## tetragonal ordered Cd₀.₅Zn₀.₅S in P4̄m2
DFT-HSE06 results
computed direct band gap: 2.58 eV

## monoclinic Ag1 Cu2 P6 in P2₁/c
DFT-r2SCAN results
compression modulus: 86 GPa

## monoclinic C2 Hf3 Zr2 in Cm
DFT-r2SCAN results
charge-current spin polarization P_j (majority spin positive): 0.00 %
minimum plasma energy ħω_p over all directions: 0.82 eV
free-carrier plasma frequency along the direction where it is highest: 2.08 eV
ρλ: 43.0 10⁻¹⁶ Ω m²
resistivity–mean free path product along the most favorable axis: 31.6 10⁻¹⁶ Ω m²
resistivity × electron MFP, worst axis: 122.4 10⁻¹⁶ Ω m²

## rhombohedral Bi4 Hf3 Lu1 Ni1 Rh3 in R3m, (112̄3) surface plane, spin-paired calculation
r²SCAN+rVV10 results
remark: may be polar
surface formation energy: 1.8 J m-2

## monoclinic Se1 Te2 in C2
DFT-r2SCAN results
shear modulus μ: 10 GPa
Young's modulus of elasticity: 25 GPa

## tetragonal B4 Th1 in P4/mbm
DFT-r2SCAN results
charge-current spin polarization P_j (majority spin positive): 0.00 %
minimum plasma energy ħω_p over all directions: 4.09 eV
free-carrier plasma frequency along the direction where it is highest: 6.14 eV
ρλ: 14.7 10⁻¹⁶ Ω m²
resistivity–mean free path product along the most favorable axis: 9.6 10⁻¹⁶ Ω m²
resistivity × electron MFP, worst axis: 19.9 10⁻¹⁶ Ω m²

## tetragonal Cu1 O5 Zn4 in I4̄, temperature: 300
Boltzmann equation in the hybrid HSE06 results
remark: without scattering by spins
average lattice thermal conductivity at room temperature (HSE06): 6.2 W/m-K
lowest directional lattice thermal conductivity at room temperature from the Boltzmann transport equation with HSE06: 6.00 W/m-K
HSE06 Boltzmann-transport lattice thermal conductivity anisotropy (highest/lowest direction) at room temperature: 1.04

## orthorhombic Pa3 Rh3 Sb4 in Imm2
DFT-r2SCAN results
highest magnetic moment on any atom: 1.28 Bohr magnetons
μ_0M: 0.00 T
magnitude of the spin polarisation of the Fermi-level density of states: 0.00 %
magnetic energy difference ΔE = E_other − E_FM (lowest-energy other order): -16 meV per magnetic atom

## monoclinic Ca1 O2 Pt1 in C2/m, temperature: 300
Boltzmann equation in PET-MAD, on a structure that the potential relaxed and DFT didn't results
MLIP-BTE fraction of phonon thermal conductivity arising from intermode tunneling at room temperature: 0.63 %
fractional four-phonon scattering rate Γ_4/Γ_tot of heat-carrying phonons at room temperature from the Boltzmann transport equation (BTE) using an ML interatomic potential: 6.5 %
mean free path above which phonons carry half of the heat at room temperature (Boltzmann transport, machine-learned potential): 46.0 nm
phonon thermal conductivity along a at room temperature from the BTE with MLIP force constants: 8.71 W/m-K
lattice thermal conductivity κ_b at room temperature from BTE calculations with an ML potential: 40.30 W/m-K
κ_L along c at room temperature (MLIP-BTE): 10.45 W/m-K

## cubic Be1 Ga1 Ni2 in Fm3̄m
DFT-r2SCAN results
compression modulus: 188 GPa

## orthorhombic In1 Na1 Sb4 in F222, (010) surface plane
r²SCAN+rVV10 results
VBM depth below vacuum: 3.6 eV

## monoclinic Ca2 K1 Na3 S8 Si2 in P2
DFT-HSE06 results
computed E_g: 4.2 eV